crystal & symmetry & system & functional & remark & result \\
\hline
Mg2SSe & R3m & - & DFT (r2SCAN) & without LO-TO splitting & ω$_{max}$(Γ) 392 cm⁻¹ \\
hexagonal C3 Mo2 W1 & P-6m2, hexagonal & 6 GPa & PET-OMAD-S (machine-learned potential) & without LO-TO splitting & ω$_{max}$(Γ) 744 cm⁻¹ \\
Ba2Ta2O7 & Imma & +2.25% biaxial strain in the (010) plane & PET-MAD-S 1.6 (machine-learned potential) & - & strain energy E$_s$ 10.64 meV per atom; average in-plane stress (σ$_{xx}$ + σ$_{yy}$)/2 (tensile > 0) 5.008 GPa \\
tetragonal Cs2 Na4 Ni2 O5 & P4$_2$/mnm, tetragonal & - & PBE+U & - & volume 17.4 Å³ per atom \\
CuZnO2 & F-43m & - & DFT (r2SCAN) & - & mean density of states in a window of roughly ±0.4 eV centred on E$_F$ 0.679 states/eV per atom \\
monoclinic Co1 Fe2 Ni1 & P2/m, monoclinic & -1.6% equibiaxial strain in (100) & DFT (PBE) & - & mean density of states in a window of roughly ±0.2 eV centred on E$_F$ 0.951 states/eV per atom; spin polarisation in the vicinity of the Fermi level -66.95 %; largest local magnetic moment (spin contribution) 2.593 Bohr magnetons; strain energy E$_s$ 8.174 meV per atom; average in-plane stress (σ$_{xx}$ + σ$_{yy}$)/2 (tensile > 0) -7.057 GPa \\
cubic ordered V$_3$Ge$_{0.5}$Si$_{0.5}$ & Pm-3, cubic & -2.4% strain applied along the [001] axis & SevenNet-l3i5 (machine-learned potential) & - & volume 13.2 Å³ per atom \\
breithauptite (NiSb) & P63/mmc & -2% uniaxial strain along [0001] & DFT (r2SCAN) & - & lowest ω$_{opt}$(Γ) (< 0 if imaginary) 128.2 cm⁻¹ \\
NiAs-type PtBi & - & - & DFT (r2SCAN) & - & lowest ω$_{opt}$(Γ) (< 0 if imaginary) 67.59 cm⁻¹ \\
orthorhombic O8 Ti1 V3 & Cmmm, orthorhombic & - & hybrid DFT (HSE06) & - & largest local magnetic moment (spin contribution) 0.837 Bohr magnetons \\
orthorhombic Al1 F4 K1 & Cmmm, orthorhombic & - & DFT (PBEsol) & - & lowest ω$_{opt}$(Γ) (< 0 if imaginary) 48.28 cm⁻¹; mean high-frequency relative permittivity 1.916; zero-frequency electronic refractive index (directional average) 1.384 \\
hexagonal In1 Se2 Ta1 & P-6m2, hexagonal & - & DFT-LDA & doubtful: it includes the strain energy of another functional's geometry & formation energy per atom -0.67 eV/atom \\